Crystal & Symmetry & System & Method & Remark & Result \\
\hline
hexagonal AuSiSr & No. 194 & V$_{\mathrm{Si}}$ (q = 0), 24-atom simulation cell & r2SCAN+SOC & - & density of states within about 0.4 eV of the Fermi level 0.527 states/eV per atom \\
tetragonal PtRuW$_2$ & No. 139 & (100) face, 7.8 Å thick & r2SCAN meta-GGA & - & surface energy 3.4 J/m2 \\
hexagonal B$_4$TiZr & No. 191 & (11$\bar{2}$0) face, 9.3 Å thick & r2SCAN meta-GGA & - & work function 4.2 eV \\
orthorhombic Ba$_2$Cu$_3$PdSb$_4$ & No. 21 & Sn$_{\mathrm{Sb}}$ (site 2 of 3), 1 out of 12 & HSE06 hybrid DFT & - & density of states within about 0.4 eV of the Fermi level 0.321 states/eV per atom \\
trigonal Al$_3$Cu & No. 164 & In$_{\mathrm{Al}}$ (site 5 of 7), 2.08% In substitution & r2SCAN+SOC & - & density of states within about 0.4 eV of the Fermi level 0.341 states/eV per atom \\
AsFSrZn & - & (100) slab, thickness ≈ 8 Å & HSEsol & - & calculated smallest direct gap 1.728 eV \\
SrSi2-type barium disilicide & - & - & rev-vdW-DF2 & - & calculated gap between filled and empty levels 0.000 eV \\
tetragonal NbO$_4$Ti & No. 109 & (110) face, 9.4 Å thick & HSE06 hybrid DFT & - & ionization energy 5.1 eV \\
tetragonal AgB$_2$CuS$_4$ & No. 82 & - & HSE06 hybrid DFT & - & calculated band gap 3.0 eV \\
monoclinic Ga$_8$N$_3$P$_3$Sb$_2$ & No. 6 & Li$_{\mathrm{i}}$ (q = 0), pure-element reservoirs, 32-atom supercell & DFT-LDA & doubtful: it includes the strain energy of another functional's geometry & defect formation energy -1.0 eV \\
tetragonal iron trigallide & No. 136 & Mn$_{\mathrm{Ga}}$ (3-fold site), 1 out of 24 & DFT (PBEsol) & doubtful & substitution energy 1.7 eV \\
hexagonal BeNaP & No. 194 & (11$\bar{2}$0) face, 9.2 Å thick & DFT-LDA & - & ionization energy 4.9 eV \\
tetragonal Hg$_3$Se$_4$Sn & No. 121 & - & r2SCAN meta-GGA & - & volume 32 Å³/atom \\
indium(III) antimonide-IV & No. 63 & Na$_{\mathrm{In}}$ (site 1 of 2), 1 out of 12 & SG4 & doubtful & density of states within about 0.4 eV of the Fermi level 0.374 states/eV per atom \\
orthorhombic GeLa$_2$Pt$_2$Si$_3$ & No. 38 & - & PET-OMat-S (machine-learned potential) & - & shear modulus (Hill average) 53.72 GPa; Young's modulus (Hill average) 138.4 GPa; highest zone-centre vibration of the computed cell 330.0 cm⁻¹; energy of mixing from LaPtSi2 and LaPtGe2 in the Cmcm structure -23.07 meV/atom; Poisson's ratio (Hill average) 0.288; longitudinal speed of sound in a polycrystal 4.607 km/s \\
tetragonal Ca$_2$Mg$_5$Y & No. 139 & (100) face, 10.7 Å thick & r2SCAN meta-GGA & - & surface energy 0.7 J/m2 \\
Hf$_2$S$_7$Se$_3$Zr$_3$ & - & Sn$_{\mathrm{Hf}}$ (next to 2 S and 4 Se) in a sheet, 1 out of 4 & vdW-DF-C09 & doubtful: it includes the strain energy of another functional's geometry & substitution energy 3.8 eV \\
orthorhombic Al$_3$Pt & No. 62 & (100) face, 13.7 Å thick & HSE12s & - & calculated band gap 0.0 eV \\
Hf3Si2 & P4/mbm & (101) surface, 6.4 Å film & GAM & - & work function 3.6 eV \\
hexagonal Mn$_5$Rh & No. 189 & (10$\bar{1}$0) face, 11.3 Å thick & DFT (PBEsol) & - & calculated band gap 0.0 eV \\
orthorhombic CsPbCl3 & Pnma & neutral Kr interstitial, 40-atom cell & r2SCAN+rVV10 & - & calculated widest gap near the Fermi level 2.856 eV; calculated gap between filled and empty levels 2.856 eV \\
tetragonal CrTi$_2$Zn & No. 123 & - & vdW-DF2 & doubtful: it includes the strain energy of another functional's geometry & energy of formation -0.1 eV/atom \\
monoclinic K$_2$S$_4$SrZn$_2$ & No. 12 & (010) face, 8.0 Å thick & r2SCAN meta-GGA & - & surface energy 0.6 J/m2 \\
rhombohedral CaGa$_4$NiPd$_2$ & No. 166 & Co$_{\mathrm{Pd}}$, 1 out of 8 & r2SCAN+rVV10 & - & density of states within about 0.4 eV of the Fermi level 0.402 states/eV per atom \\